First-principles data

HSE run on wurtzite-structure Al0.67Sc0.33N with 33.3% of its cation sites occupied by Ga, zero stress, single Sc16Al16Ga16N48 SQS, monodomain state (remark: not checked against measurements) finished: e33 = 2.03 C/m², e31 = -0.62 C/m², e15 = -0.25 C/m², e31,f = -1.76 C/m²
PBEsol ΔSCF on r2SCAN+rVV10 geometries run on amorphous Al2O3 with a surface OH density of 7.2 nm⁻², Br atom (bonded to Si; Br-Si 2.40 Å; one of 2 alike) of intact adsorbed SiBr4, adsorbed at an areal density of 0.90/nm² (remark: its lab check passed, but had no case like this; one small patch, and a learned potential made the glass; the surface is metastable, as it has a lower form; at best metastable, as a reacted form is lower) finished: bromine 3d5/2 ionisation energy referred to the adsorbate-free surface's vacuum level after calibration against a single measured line = 73.88 eV
r²SCAN run on interstitial H at the metastable form of the coincidence interface of IrAl(110) with O-terminated α-quartz SiO2(0001), most stable solute position, Γ = 1/1.27 atoms/nm², 10:6 interface supercell, twisted by 0°, SiO2 lattice strained 1.4% and -0.6% (remark: an idealized interface, with no sites tried inside the SiO2; the partner has distorted; the clean interface may be only metastable; the host has moments that may be an artifact) finished: shortest H-Ir distance from the solute = 1.57 angstrom, Bader charge of the H solute = -0.05 e, Voronoi polyhedral volume of the H solute atom = 16.5 Å³
HSE06 on r2SCAN+rVV10 geometries run on m-ZrO2 (space group P21/c) with substitutional La at 12.5% and Ge at 6.25% of cation sites plus charge-compensating vacancies at 3.12% of O sites, zero stress, one Zr26La4Ge2O62 special quasirandom structure (SQS) (remark: not checked against measurements) finished: theoretical Eg (counting any defect levels) = 5.03 eV
PBEsol ΔSCF on r2SCAN+rVV10 geometries run on bare, unpassivated (001) surface of the C54 polymorph of TiSi2, surface Si atom (bonded to 2 Si and 4 Ti, and to N of the adsorbate; level with the adsorbate-free surface's top heavy atom) beside intact adsorbed pyridine, adsorbed at an areal density of 0.64/nm² (remark: its lab check passed, but had no case like this; the thin slab distorts; the surface is metastable, as it has a lower form) finished: Fermi-referenced Si 2p3/2 XPS binding energy calibrated to a single measured peak = 99.71 eV, Si 2p3/2 binding energy shift relative to the substrate peak = 0.55 eV
transition-state theory with Eckart tunneling on r2SCAN-D4//ωB97X-D3(BJ) run on gas-phase ligand exchange between GeCl4 and Si2H6 to form GeHCl3 and SiH3SiH2Cl (remark: not checked against measurements) finished: log10 of the high-pressure-limit rate constant (cm³ molecule⁻¹ s⁻¹) at 100 °C = -36.0, log10 of the high-pressure-limit rate constant (cm³ molecule⁻¹ s⁻¹) at 200 °C = -31.3, log10 of the high-pressure-limit rate constant (cm³ molecule⁻¹ s⁻¹) at 300 °C = -28.1, log10 of the high-pressure-limit rate constant (cm³ molecule⁻¹ s⁻¹) at 400 °C = -25.9
r2SCAN on HSE06 geometries run on InP, In_{i}, charge +2, spin 1/2, about Td symmetry, nucleus: In with 4 P at 2.62 Å and 6 In at 3.14 Å, part of the defect and with the most spin (remark: the isotropic part lacks core polarization; in a test radical the isotropic part was over 25% off the all-electron value) finished: isotropic hyperfine coupling constant a_iso for ¹¹⁵In = 6744 MHz, ¹¹⁵In anisotropic HF coupling A_aniso (A∥ = A_iso + 2A_aniso) = 0.00 MHz
HSE run on 4H-SiC (space group P63mc), F on C's site, on the quasi-cubic site of C, net spin 0 μB at charge +3 and 1 μB at charge +2, in a metastable form at charge +3 (remark: one charge is never the lowest (negative U); other motions may carry the capture; such barriers missed their lab check, and real ones can be far lower) finished: Marcus barrier for conduction-band electron capture by the +3 charge state = 1.01 eV
r2SCAN with HSE06 band edges run on zincblende GeSi (space group #216), F_{i}, under the most favourable growth conditions for the dopant, Δμ_F = -4.24 eV relative to the elemental phase (remark: a lower state may be missing; not checked against measurements) finished: E_f(q = +1, EF = E_VBM) = 2.17 eV, E_f(q = -1, EF = E_VBM) = 2.80 eV, formation energy for EF in the middle of the band gap = 2.25 eV
r²SCAN run on (2×1)-reconstructed Si(100) surface with one H per dimer atom, to which 0.8 HF per nm² are then added, recoil ejection of F from the surface, outward normal impulse on an outermost fluorine atom bound to 1 surface silicon atom, 1.18 nm² simulation cell at 0 K (remark: on a coarse k-mesh that may miss the band edges) finished: theoretical electronic band gap of the surface slab before the recoil impulse = 1.75 eV
harmonic transition-state theory on RPBE//rev-vdW-DF2 run on dissociation step *BHOH → *BH + *OH on the (321) facet of Mo finished: 200 °C forward rate constant, log10(k/s⁻¹) = 8.5, 300 °C forward rate constant, log10(k/s⁻¹) = 9.3, 400 °C forward rate constant, log10(k/s⁻¹) = 9.9, common logarithm of the rate constant of the back reaction in s⁻¹ per site, at 300 °C and unit coverages = 3.0
B3LYP-D4/C-PCM run on the third transition state in the aqueous cleavage of the Zr-O bond of Zr(OH)3-OZr(OH)3 (a cluster model of ZrO2) by H3PO4, 3 further explicit waters, etchant at 1 mol/L, a path on which the metal first binds the new group; at this point: 2 H transfers finished: length of the Zr–O bond to the leaving group = 2.051 angstrom, imaginary-mode frequency νi (magnitude) = 377 cm^-1
ωB97M-V/C-PCM//B3LYP-D4 run on H2O + Si(OSiH3)3(NHSiH3) reaction yielding SiH3(NH2) + Si(OH)(OSiH3)3 in water, 1 M in pure H2O, no dissociation, no explicit solvent waters (remark: checked against only a few measurements) finished: Gibbs free energy of reaction at 25 °C = -38.7 kJ mol⁻¹
RPBE//rev-vdW-DF2 run on Al(CH3CH(CH2)CH3)(Me-amd)* → Al(CH3CH(CH2)CH3)* + Me-amd* on the Al/Ir-terminated IrAl(110) surface, Me-amd: N,N'-dimethylacetamidinate finished: activation energy from the adsorbed reactant = 0.69 eV
HISS run on H_i in a-In-Ga-Zn-O (In:Ga:Zn = 3:1:2), 168-atom supercell, sample 6, EF at the CBM, referenced to ½H2 (remark: a learned potential made the glass; not checked against measurements) finished: E_f at the most stable site (q = +1) = -0.62 eV, formation energy E_f at the most favorable site for charge -1, with the -1 state restricted to the hydride = 0.46 eV
r2SCAN+rVV10 run on Nb(110) with 0.8 Br/nm² on the terrace, etch step *NbBr + *Br → NbBr2(g) (the Nb is an adatom, and takes Br from the terrace), 1.23 nm² supercell finished: niobium-bromine distance in the transition-state geometry, for the bond that forms = 2.97 angstrom, Nb–Br separation at the saddle point (shortest of 4 bonds broken in the reaction) = 2.70 angstrom, Nb–Br separation at the saddle point (longest of 4 bonds broken in the reaction) = 4.27 angstrom, lower limit of the imaginary vibrational frequency at the transition state = 54 cm^-1
r2SCAN+rVV10 run on hydroxylated monoclinic ZrO2(-111), with 4.5 bridging OH per nm², reaction O-H* + Hf(NMe2)4 → O-Hf(NMe2)3* + HNMe2 (first ligand exchange), 1.33 nm² cell (remark: this method missed its lab check on barriers) finished: activation energy from the adsorbed state = 0.35 eV, energy of the transition state above the separated reactants = -2.64 eV, backward barrier from the adsorbed products = 0.72 eV, overall energy barrier including desorption (largest rise from any state to a later one) = 0.61 eV
r²SCAN run on amorphous InGaZnO_x (In/Ga/Zn molar ratio 2/1/3), In atom (neighbours O at 2.08, 2.13, 2.13, 2.15 and 2.33 Å; nearest metal Zn at 2.99 Å; 5.32 Å from the defect) at an O vacancy (charge +1; the missing O was bonded to 2 In, 1 Ga and 1 Zn; nearest metals In at 1.9 Å, Zn at 2.2 Å, Ga at 2.3 Å, In at 2.8 Å and Zn at 3.7 Å) (remark: a learned potential made the glass; this form is never the stable one in HSE06) finished: s-projected atomic spin population (PAW sphere) = 0.002 electrons, p-electron spin moment of the atom within its PAW sphere = 0.001 electrons, l = 2 spin population in the atom's PAW augmentation sphere = 0.000 electrons
ωB97X-D3(BJ) run on gaseous As(OEt)3⁺, doublet, cation of: triethoxyarsine finished: zero-point energy EZP = 5.812 eV
B3LYP-D4/C-PCM with no outer waters run on [In(H2PO4)2(H2O)4]⁺(aq), octahedral, singlet, ligand bound by 2 phosphoryl O, protonated at phosphoryl O ×4; ligand, in any protonation state: phosphate finished: O–H bond length of the H with the most positive partial charge = 0.973 angstrom, zero-point energy correction = 467.1 kJ mol⁻¹, coordination number of In = 6
r2SCAN+rVV10 run on Hf0.5Zr0.5O2 in space group Pca2₁ (No. 29), (001) thin film under +3% biaxial strain, one quasirandom Hf16Zr16O64 supercell finished: mean Born effective charge on Hf atoms = 5.24 e, mean Born effective charge on Zr atoms = 5.32 e, mean Born effective charge on O atoms = -2.64 e
RPBE//rev-vdW-DF2 run on Al(CH3)2F(ads) on Rh(211) (remark: the same calculation in rev-vdW-DF2 missed its lab check; some starts fell apart, so it may be short-lived) finished: adsorption energy, with more negative values meaning stronger binding = -1.30 eV, formation energy relative to Al(s), CH4(g), HF(g) and H2(g) = -1.26 eV
r²SCAN run on a-InGaZnO4, Ga atom (neighbours O at 1.88, 1.91, 1.95, 1.99 and 2.17 Å; nearest metal Zn at 3.07 Å; 4.42 Å from the defect) at an O vacancy (charge +1; the missing O was bonded to 3 In and 1 Ga; nearest metals In at 2.1 Å, In at 2.2 Å, In at 2.3 Å, Ga at 2.3 Å and Ga at 3.3 Å) (remark: not checked against measurements; a learned potential made the glass; it may ionize in a larger cell; this method's Ga and In couplings were 30 to 70% too small in two measured radicals; the isotropic part lacks core polarization; this form is never the stable one in HSE06) finished: isotropic hyperfine coupling a_iso of gallium-69 = 97.0 MHz, ⁶⁹Ga principal hyperfine coupling (smallest in magnitude) = 94.0 MHz, principal ⁶⁹Ga hyperfine coupling constant of intermediate magnitude = 94.0 MHz, ⁶⁹Ga HFC tensor principal value of greatest magnitude = 102 MHz
r2SCAN+rVV10 run on zb-GaN:Lu with Lu on 33.3% of cation sites, zero stress, one Ga32Lu16N48 special quasirandom structure (SQS) (remark: not checked against measurements) finished: a-axis length = 4.689 angstrom